Calculated properties

Crystal  Case  Method  Remark  Result
Te-doped Ge (Fd-3m, 8.1×10²⁰ cm⁻³, 1.85 at.% substitutional Te)  periodically doped with neutral impurities, r2SCAN cell parameters from before doping, excluding SOC, CB edge read at the L point  HSE06 on r2SCAN geometries  not checked against measurements  shift on doping of the lowest level into which the conduction band edge splits -0.273 eV; spectral weight of the lowest level into which the conduction band edge splits 82 %; shift on doping of the second-lowest level into which the conduction band edge splits 0.320 eV; spectral weight of the second-lowest level into which the conduction band edge splits 17 %
3C-SiC (F-43m) containing 1.5×10²¹ cm⁻³ of substitutional In_C (3.12% of the C sublattice)  regularly spaced neutral dopants, constrained to the pristine r2SCAN cell, no SO coupling  HSE06 on r2SCAN geometries  not checked against measurements  shift on doping of the lowest level into which the conduction band edge splits (minority spin) -0.247 eV; spectral weight of the lowest level into which the conduction band edge splits (minority spin) 29 %; shift on doping of the second-lowest level into which the conduction band edge splits (minority spin) 0.179 eV; spectral weight of the second-lowest level into which the conduction band edge splits (minority spin) 64 %
InAs (space group F-43m) doped with 2.8×10²⁰ cm⁻³ Ge occupying 1.56% of the In sublattice  periodic doping, neutral charge state, lattice vectors held at pristine r2SCAN+rVV10 values, SOC off  LAK on r2SCAN geometries  not checked against measurements  shift on doping of the lowest level into which the conduction band edge splits -0.109 eV; spectral weight of the lowest level into which the conduction band edge splits 90 %; shift on doping of the second-lowest level into which the conduction band edge splits 0.608 eV; spectral weight of the second-lowest level into which the conduction band edge splits 8 %
4H polytype of SiC (P6₃mc) with tellurium substituted for 2.08% of its carbon atoms (1.0×10²¹ dopants per cm³)  periodic array of neutral dopants, site beside 4 Si (hexagonal), at the undoped r2SCAN lattice, site symmetry m, no spin-orbit coupling  LAK on r2SCAN geometries  not checked against measurements; another form is close in energy, and other methods may prefer it; the conduction band edge is ill-defined  shift on doping of the lowest level into which the conduction band edge splits -1.243 eV; spectral weight of the lowest level into which the conduction band edge splits 14 %; shift on doping of the second-lowest level into which the conduction band edge splits -0.186 eV; spectral weight of the second-lowest level into which the conduction band edge splits 15 %; shift on doping of the third-lowest level into which the conduction band edge splits -0.041 eV; spectral weight of the third-lowest level into which the conduction band edge splits 53 %